[hybrid DFT (HSE06)] rhombohedral Ba2PtNi [R3m], (11-20)-oriented surface, film thickness 8.6 Å: net magnetic moment μ = 0.22 μ_B/atom
[hybrid DFT (HSE06)] tetragonal K2RuCl4Br2 [I4/mmm], (100)-oriented surface, film thickness 10.4 Å: max. atomic spin moment ms = 1.562 μB
[hybrid DFT (HSE06)] orthorhombic Cd5S2Te3 [Imm2], neutral Cd vacancy (V_Cd) (next to 4 Te), 30-atom supercell, referenced to the pure elements (remark: doubtful: it includes the strain energy of another functional's geometry): formation energy E_f = 3.37 eV
[LAK] KAg2VO4 [I-42m]: CBM effective mass = 0.97 m₀